With r2SCAN+rVV10, we obtain for the (001) surface of Th2Sn5N2 (space group I4/mmm) (another cut) an E_surf of 0.31 J/m². With r2SCAN+rVV10, we obtain for the (0001) surface of GeAs2Te4 (space group R-3m) an E_surf of 0.17 J/m². Calculations on the (10-1) surface of K4Te3S3 (space group P1) with r2SCAN+rVV10 yield an E_surf of 0.31 J/m². Calculations on the (10-13) surface of MgRhGa (space group P-3m1) with r²SCAN yield an E_surf of 0.99 J/m². Calculations on the (20-21) surface of VO (space group P63/mmc) with r²SCAN yield an E_surf of 1.90 J/m². With r²SCAN, we obtain for a ZrRbCsTe3(110) slab (space group P21/c) an E_surf of 0.19 J/m². Calculations on a Zn4Te3S(010) slab (space group Pmc21) with r²SCAN yield an E_surf of 0.30 J/m². Calculations on a V2NbBi2Cs3O12(010) slab (space group Cc) with r²SCAN yield an E_surf of 0.31 J/m². With r²SCAN, we obtain for the (210) surface of CoNiBe2 (space group Fm-3m) (no spin) an E_surf of 3.20 J/m². Calculations on a RuMgScSb(311) slab (space group F-43m) with r²SCAN (remark: may be polar) yield an E_surf of 0.61 J/m². With r²SCAN, we obtain for a ZnBeSc(10-11) slab (space group P-6m2) an E_surf of 1.36 J/m². With r²SCAN, we obtain for the (10-10) surface of MgPtTeO6 (space group P321) an E_surf of 1.66 J/m². With r²SCAN, we obtain for the (22-1) surface of Mg2TiO3 (space group P-1) an E_surf of 1.20 J/m². With r2SCAN+rVV10, we obtain for a ZnBaO2(102) slab (space group Pbca) an E_surf of 0.84 J/m². Calculations on a MgSi(013) slab (space group P21/m) with r²SCAN yield an E_surf of 0.66 J/m². With r²SCAN, we obtain for a BeSc3B3S(01-13) slab (space group P3m1) an E_surf of 1.69 J/m². With r²SCAN, we obtain for an Y3CNS(01-12) slab (space group P3m1) an E_surf of 0.94 J/m². Calculations on the (0001) surface of NF3 (space group P63mc) with r2SCAN+rVV10 yield an E_surf of 0.09 J/m². Calculations on a ZnCdSbAs(001) slab (space group P212121) with r²SCAN yield an E_surf of 0.43 J/m². Calculations on a SnRuMn(021) slab (space group Cmcm) with r²SCAN yield an E_surf of 1.39 J/m². With r²SCAN, we obtain for a Sc9ZnN10(310) slab (space group P4/m) an E_surf of 1.27 J/m². Calculations on a Cu3Ag3P2S8(03-2) slab (space group P1) with r²SCAN (remark: perhaps lowered by a distortion) yield an E_surf of 0.24 J/m². With r²SCAN, we obtain for a Sn3RuLa(211) slab (space group Pm-3n) an E_surf of 1.09 J/m². With r²SCAN, we obtain for the (110) surface of Be2GeSiN4 (space group I-42m) (remark: may be polar) an E_surf of 3.11 J/m².